Calculated properties

Sn12Ge11TeO48 (space group P1, no. 1) was studied in B3LYP, where its net spin moment equals 0.00 μB per atom.